{"compound": "Fe4Pt3Ni", "space_group": "P4/mmm", "system": "(110) surface, 3.8 Å film", "method": "DFT (PBEsol)", "net magnetization [μ_B/atom]": 1.77}
{"compound": "cubic Cr4AgZnSe8", "space_group": "#216", "method": "r²SCAN+rVV10", "net magnetization [μ_B/atom]": 0.81}
{"compound": "MnIr2Al4", "system": "film, in (0001) orientation,, around 13 Å in thickness, indices relative to the ordered structure's axes, outermost Al exchanged for In", "method": "HSE03", "net magnetization [μ_B/atom]": 0.49}
{"compound": "monoclinic Hf2MoTi2S5Se5", "space_group": "#8", "method": "HSE06 hybrid DFT", "net magnetization [μ_B/atom]": 0.13}